Calculated properties

r2SCAN-D4//ωB97X-D3(BJ) run on reactant complex of the gas-phase ligand exchange WH2Cp2 + AlCl3 → WHCp2Cl + AlHCl2, singlet spin state (remark: not checked against measurements) finished: enthalpy at 298 K relative to the separated reactants = -139.4 kJ/mol
PBE0-D3(BJ)//ωB97X-D3(BJ) run on intermediate local minimum on the potential energy surface for the gas-phase addition MoO2Cl2 + NH3 → Mo(NH2O)(OH)Cl2, singlet, whose only reacting bonds are the old H-N and the new N-O (remark: not checked against measurements) finished: enthalpy at 298 K relative to the separated reactants = 249.6 kJ/mol
PBE0-D3(BJ)//ωB97X-D3(BJ) run on product complex of the gas-phase ligand exchange Al(N(CH3)2)3 + AlH3 → AlH(N(CH3)2)2 + AlH2(N(CH3)2), singlet spin state (remark: not checked against measurements) finished: enthalpy at 298 K relative to the separated reactants = -253.1 kJ/mol
PW6B95-D3(BJ)//ωB97X-D3(BJ) run on the reactant complex of the gas-phase addition MoO2F2 + HCHO → Mo(HCOO)(OH)F2, singlet (remark: not checked against measurements) finished: enthalpy at 298 K relative to the separated reactants = -40.1 kJ/mol
ωB97M-V//ωB97X-D3(BJ) run on the reactant complex of the gas-phase protolysis WCl5 + HCOOH → W(HCOO)Cl4 + HCl, doublet (remark: not checked against measurements; strong spin-orbit coupling is left out) finished: enthalpy at 298 K relative to the separated reactants = -84.3 kJ/mol
PBE0-D3(BJ)//ωB97X-D3(BJ) run on the reactant complex of the gas-phase abstraction MoO2F2 + CH3 → MoO2F + CH3F, doublet (remark: not checked against measurements) finished: enthalpy at 298 K relative to the separated reactants = -9.3 kJ/mol
ωB97M-V//ωB97X-D3(BJ) run on product complex of the gas-phase reaction Ru(C2H5)Cp(CO)2 + Si(O)(OSiH3)3 → Ru(CH3CH)Cp(CO)2 + Si(OH)(OSiH3)3, doublet; second reactant: a molecular model of a non-bridging oxygen, which is an Si-O radical; surface modeled: silica (remark: not checked against measurements) finished: enthalpy at 298 K relative to the separated reactants = -152.5 kJ/mol
PBE0-D3(BJ)//ωB97X-D3(BJ) run on MoCl4···CH3OH precursor complex on the gas-phase oxidative-addition pathway to MoH(CH3O)Cl4, 2S+1 = 3 (remark: not checked against measurements) finished: enthalpy at 298 K relative to the separated reactants = -70.3 kJ/mol